Simulation summary

Task: estimate the r2SCAN result for a hydrogen interstitial in triclinic Lu5MgAl5SiO18 (space group P-1, No. 2).
Answer: interstitial hydrogen binding energy -3.30 eV, volume occupied by a single inserted H atom 5.0 Å3 and net spin moment change of the simulation cell after inserting one hydrogen atom 1 Bohr magnetons

Task: estimate the HSE06 result for orthorhombic Be3WN4 (space group Pmn21, No. 31).
Answer: theoretical bandgap 4.16 eV

Task: estimate the r²SCAN+rVV10 result for tetragonal Sr2BiBr (space group I41/amd, No. 141).
Answer: theoretical density 5.26 g/cm³ and cohesion energy 3.61 eV/atom

Task: estimate the r²SCAN+rVV10 result for orthorhombic CuBe2P2N5 (space group Cmc21, No. 36).
Answer: bulk modulus B_0 231 GPa